With DFT-LDA, we obtain for Ni5Al3 (Cmmm) (-1% biaxial strain in the (100) plane) an average DOS within approximately ±0.2 eV of the Fermi level of 0.444 states/eV per atom, an energy difference ΔE with respect to the unstrained lattice of 1.337 meV atom⁻¹ and a mean in-plane normal stress in the tension-positive convention of -2.099 GPa.
Calculations on Al3Au4Zn (P4/mmm) with PBEsol+D3(BJ) yield an average DOS within approximately ±0.2 eV of the Fermi level of 0.251 states/eV per atom.
Calculations on La3FeBi (R3m) (+2% biaxial strain in the (0001) plane) with HSE yield an average DOS within approximately ±0.2 eV of the Fermi level of 0.681 states/eV per atom, an energy difference ΔE with respect to the unstrained lattice of 7.891 meV atom⁻¹ and a mean in-plane normal stress in the tension-positive convention of 2.032 GPa.
Calculations on Ga4AsSb3 (P3m1) with GGA-PBEsol yield an average DOS within approximately ±0.2 eV of the Fermi level of 0.037 states/eV per atom.